Q: What does r²SCAN give for YLa<sub>3</sub>O<sub>6</sub> in R-3?
A: The electron density-of-states effective mass is 0.61 m_e, the effective DOS N<sub>c</sub> (T = 300 K) is 1.2e+19 per cm³, the CB1–CB2 separation is 0.54 eV, the effective mass of a hole (m*<sub>h</sub>) is 7.8 m_e, the effective hole mass for density of states calculations is 17 m_e and the effective valence band density of states (300 K) is 1.7e+21 per cm³.

Q: What does r2SCAN+rVV10 give for NpIn<sub>2</sub>LiCl<sub>6</sub> in C2/m?
A: The electron density-of-states effective mass is 1.7 m_e, the effective DOS N<sub>c</sub> (T = 300 K) is 5.4e+19 per cm³, the E(next same-spin CB) − E(lowest CB) is 0.02 eV, the energy offset to the CBM of the other spin channel is 0.05 eV, the effective mass of a hole (m*<sub>h</sub>) is 43 m_e and the effective hole mass for density of states calculations is 12 m_e.

Task: estimate the r2SCAN+rVV10 result for TlTaCl6 in C2/c.
Answer: electron density-of-states effective mass 1.8 m_e, effective DOS N<sub>c</sub> (T = 300 K) 5.8e+19 per cm³, CB1–CB2 separation 0.14 eV, effective mass of a hole (m*<sub>h</sub>) 6.4 m_e, effective hole mass for density of states calculations 14 m_e and effective valence band density of states (300 K) 1.3e+21 per cm³

Task: estimate the r²SCAN result for Ca<sub>2</sub>SrH<sub>6</sub> in Immm.
Answer: electron density-of-states effective mass 1.2 m_e, effective DOS N<sub>c</sub> (T = 300 K) 3.5e+19 per cm³, CB1–CB2 separation 0.84 eV, effective mass of a hole (m*<sub>h</sub>) 0.33 m_e, effective hole mass for density of states calculations 0.32 m_e and effective valence band density of states (300 K) 4.6e+18 per cm³

Q: What does r²SCAN give for Y<sub>2</sub>ErHoN<sub>4</sub> in P2/m?
A: The electron density-of-states effective mass is 0.60 m_e, the effective DOS N<sub>c</sub> (T = 300 K) is 1.2e+19 per cm³, the CB1–CB2 separation is 0.00 eV, the effective mass of a hole (m*<sub>h</sub>) is 0.51 m_e, the effective hole mass for density of states calculations is 1.2 m_e and the effective valence band density of states (300 K) is 3.4e+19 per cm³.

Task: estimate the r2SCAN+rVV10 result for Pb<sub>2</sub>AgCl<sub>5</sub> in C2/c.
Answer: electron density-of-states effective mass 1.6 m_e, effective DOS N<sub>c</sub> (T = 300 K) 5e+19 per cm³, CB1–CB2 separation 0.05 eV, effective mass of a hole (m*<sub>h</sub>) 1.1 m_e, effective hole mass for density of states calculations 2.6 m_e and effective valence band density of states (300 K) 1e+20 per cm³

Task: estimate the r²SCAN result for Ga2Al4O9 in P-3c1.
Answer: electron density-of-states effective mass 0.38 m_e, effective DOS N<sub>c</sub> (T = 300 K) 5.8e+18 per cm³, CB1–CB2 separation 0.95 eV, effective mass of a hole (m*<sub>h</sub>) 3.0 m_e, effective hole mass for density of states calculations 8.2 m_e and effective valence band density of states (300 K) 5.9e+20 per cm³

Task: estimate the r2SCAN+rVV10 result for C16H24CoN6O12 in P-1.
Answer: electron density-of-states effective mass 15 m_e, effective DOS N<sub>c</sub> (T = 300 K) 1.4e+21 per cm³, E(next same-spin CB) − E(lowest CB) 0.00 eV, energy offset to the CBM of the other spin channel 0.00 eV, effective hole mass for density of states calculations 13 m_e and effective valence band density of states (300 K) 1.1e+21 per cm³

Task: estimate the r2SCAN+rVV10 result for ScPaBa<sub>2</sub>As<sub>4</sub> in P2/m.
Answer: electron density-of-states effective mass 0.47 m_e, effective DOS N<sub>c</sub> (T = 300 K) 8.1e+18 per cm³, CB1–CB2 separation 0.01 eV, effective mass of a hole (m*<sub>h</sub>) 0.39 m_e, effective hole mass for density of states calculations 0.49 m_e and effective valence band density of states (300 K) 8.5e+18 per cm³

Task: estimate the r2SCAN+rVV10 result for TlRbO in C2/m.
Answer: electron density-of-states effective mass 0.65 m_e, effective DOS N<sub>c</sub> (T = 300 K) 1.3e+19 per cm³, CB1–CB2 separation 1.32 eV, effective mass of a hole (m*<sub>h</sub>) 1.7 m_e, effective hole mass for density of states calculations 3.5 m_e and effective valence band density of states (300 K) 1.6e+20 per cm³

Q: What does r2SCAN+rVV10 give for CsRbBi in R3m?
A: The electron density-of-states effective mass is 0.35 m_e, the effective DOS N<sub>c</sub> (T = 300 K) is 5.1e+18 per cm³, the CB1–CB2 separation is 1.54 eV, the effective mass of a hole (m*<sub>h</sub>) is 2.7 m_e, the effective hole mass for density of states calculations is 9.5 m_e and the effective valence band density of states (300 K) is 7.3e+20 per cm³.

Q: What does r2SCAN+rVV10 give for UHSBr in R3m?
A: The electron density-of-states effective mass is 5.2 m_e, the effective DOS N<sub>c</sub> (T = 300 K) is 3e+20 per cm³, the E(next same-spin CB) − E(lowest CB) is 0.75 eV, the energy offset to the CBM of the other spin channel is 1.27 eV, the effective mass of a hole (m*<sub>h</sub>) is 9.6 m_e and the effective hole mass for density of states calculations is 11 m_e.

Q: What does r2SCAN+rVV10 give for C13H13BrN2O4 in P-1?
A: The electron density-of-states effective mass is 13 m_e, the effective DOS N<sub>c</sub> (T = 300 K) is 1.2e+21 per cm³, the CB1–CB2 separation is 0.16 eV, the effective mass of a hole (m*<sub>h</sub>) is 20 m_e, the effective hole mass for density of states calculations is 13 m_e and the effective valence band density of states (300 K) is 1.2e+21 per cm³.

Q: What does r2SCAN+rVV10 give for CdCs<sub>2</sub>H<sub>2</sub>Br<sub>6</sub> in C2/m?
A: The electron density-of-states effective mass is 0.39 m_e, the effective DOS N<sub>c</sub> (T = 300 K) is 6.2e+18 per cm³, the CB1–CB2 separation is 0.96 eV, the effective mass of a hole (m*<sub>h</sub>) is 1.4 m_e, the effective hole mass for density of states calculations is 2.9 m_e and the effective valence band density of states (300 K) is 1.2e+20 per cm³.

Q: What does r2SCAN+U give for NpMnRa<sub>2</sub>O<sub>6</sub> in Fm-3m?
A: The electron density-of-states effective mass is 6.7 m_e, the effective DOS N<sub>c</sub> (T = 300 K) is 4.3e+20 per cm³, the E(next same-spin CB) − E(lowest CB) is 0.00 eV, the energy offset to the CBM of the other spin channel is 0.19 eV, the effective mass of a hole (m*<sub>h</sub>) is 6.2 m_e and the effective hole mass for density of states calculations is 15 m_e.

Task: estimate the r2SCAN+rVV10 result for Sr2ScAlTe5 in Cmc21.
Answer: electron density-of-states effective mass 0.78 m_e, effective DOS N<sub>c</sub> (T = 300 K) 1.7e+19 per cm³, CB1–CB2 separation 0.15 eV, effective mass of a hole (m*<sub>h</sub>) 0.91 m_e, effective hole mass for density of states calculations 1.0 m_e and effective valence band density of states (300 K) 2.6e+19 per cm³